transition-state theory on optB88-vdW//r2SCAN+rVV10 gives the reaction O-H* + Ge2H6 → O-GeH2(GeH3)* + H2 on amorphous SiO2 film surface with an areal OH density of 4.1/nm² (1.45 nm² supercell, gas pressure 10 Pa) (remark: r2SCAN+rVV10 missed its lab check on sticking probabilities; one patch of a glass that a learned potential made; the slab has a lower form) a Arrhenius activation energy of the reaction from the adsorbed state (250 °C) of 1.61 eV, a log10 of the rate constant of the reaction from the adsorbed state in s⁻¹ (250 °C) of -3.8, a log10 of the reverse rate constant in s⁻¹ (250 °C) of -5.4 and a log10 of the reaction probability per collision (250 °C) of -13.6.
transition-state theory on optB88-vdW//r2SCAN+rVV10 gives the reaction [CH3O3S]* + HfCl4 → Cl* + [CH3O3S]HfCl3* at a full inhibitor layer of methanesulfonic acid (bound by MeSO3H → CH3SO3* + ½ H2; 5.7 per nm²) on bare Ru(0001) surface (1.57 nm² supercell, gas pressure 10 Pa) (remark: not checked against measurements; from a constrained structure, not a true saddle; the top may be a constrained point on the way into the layer; with estimated vibrations) a Arrhenius activation energy of the reaction from the adsorbed state (250 °C) of 1.48 eV, a log10 of the rate constant of the reaction from the adsorbed state in s⁻¹ (250 °C) of -1.6, a log10 of the reverse rate constant in s⁻¹ (250 °C) of 3.0 and a log10 of the forward rate per site in s⁻¹, ignoring the reverse reaction (250 °C) of -1.7.
transition-state theory on HSE06-D3(BJ)//r2SCAN+rVV10 predicts that the reaction N-H* + HfCp(NMe2)3 → N-Hf(C5H5)(NMe2)2* + HNMe2 (HfCp(NMe2)3 = (cyclopentadienyl)tris(dimethylamido)hafnium) at a full inhibitor layer of hexafluoroacetylacetone (enol) (bound by Hhfac + NH2* → C5HO2F6* + NH3; 1.7 per nm²), less one molecule per cell, on amorphous Si3N4 with 4.3 NH2 and 4.3 NH per nm² (1.16 nm² cell, gas at 10 Pa) (remark: not checked against measurements; its edge-sharing tetrahedra may be unusually reactive; one patch of a glass that a learned potential made; the slab has a lower form; with estimated vibrations) has a Arrhenius activation energy of the reaction from the adsorbed state (250 °C) of 0.60 eV, a log10 of the rate constant of the reaction from the adsorbed state in s⁻¹ (250 °C) of 5.4, a log10 of the reverse rate constant in s⁻¹ (250 °C) of 8.8 and a log10 of the reaction probability per collision (250 °C) of -3.8.
transition-state theory on HSE06-D3(BJ)//r2SCAN+rVV10 gives the reaction C6H4N3* + H2 → benzotriazole + H* at a full inhibitor layer of benzotriazole (bound by benzotriazole + OH* → C6H4N3* + H2O; 3.6 per nm²) on amorphous Al2O3 film surface with an areal OH density of 7.2/nm² (1.11 nm² supercell, gas pressure 10 Pa) (remark: r2SCAN+rVV10 missed its lab check on layers' densities and losses; includes a surface proton's move; one patch of a glass that a learned potential made; other bonds change too; the slab has a lower form) a Arrhenius activation energy of the reaction from the adsorbed state (250 °C) of 1.53 eV and a log10 of the rate constant of the reaction from the adsorbed state in s⁻¹ (250 °C) of -3.9.
transition-state theory on r2SCAN+rVV10 predicts that the reaction [C8H18O3P]H* + HfCp(NMe2)3 → [C8H18O3P]Hf(C5H5)(NMe2)2* + HNMe2 (HfCp(NMe2)3 = (cyclopentadienyl)tris(dimethylamido)hafnium) at a full inhibitor layer of octylphosphonic acid (bound by OctPO3H2 → PC8H18O3* + ½ H2; 5.4 per nm²) on bare W(110) surface (1.48 nm² supercell, gas pressure 10 Pa) (remark: not checked against measurements; from a constrained structure, not a true saddle; with estimated vibrations) has a Arrhenius activation energy of the reaction from the adsorbed state (250 °C) of 9.34 eV, a log10 of the prefactor of the reaction from the adsorbed state in s⁻¹ (250 °C) of 8.2, a log10 of the rate constant of the reaction from the adsorbed state in s⁻¹ (250 °C) of -81.8 and a log10 of the reaction probability per collision (250 °C) of -96.5.